| Crystal | Case | Theory | Mean Bader charge of Ba [e] | Mean Bader charge of Hf [e] | Mean Bader charge of O [e] |
|---|---|---|---|---|---|
| HfO2 (Pbcn, SG 60) with barium at 3.12% of cation sites, charge neutrality being kept by oxygen vacancies at 1.56% of oxygen sites | Hf31BaO63 SQS supercell, one configuration, matched to the polar phase's (001) plane at -1% biaxial strain, own lowest-energy orientation | r²SCAN+rVV10 | 1.55 | 2.73 | -1.37 |